Simulation summary

Crystal, System, Theory, Remark, Result
interfacial Hf in the Rh(111)/Ti-TiN(111) coincidence interface (Ti-terminated TiN), "1 solute per 1.00 nm², 16:13 surface unit cell match, twist angle 13.9°, TiN strain -0.4% and -0.4%", PBEsol, "the same calculation in r2SCAN missed its lab check; an idealized interface, with no sites tried inside the TiN; the conductor would break within itself first", "Δ(2γ_int) per solute atom in the Rice-Wang model, solute on the Rh fracture surface (negative = embrittling) -0.25 eV"
cleavage of the Si–Si bond in the Si cluster model SiF3-SiH2SiH3 by aqueous HF2⁻, "associative pathway, 3 additional explicit waters, etchant concentration 1 mol/L", r2SCAN-D4/SMD//B3LYP-D4, "this method missed its lab check; no saddle was found, so a constrained structure stands in for it", "ΔG‡(TS1) vs. separated reactants (Si–F formation, 25 °C) 24.9 kJ/mol"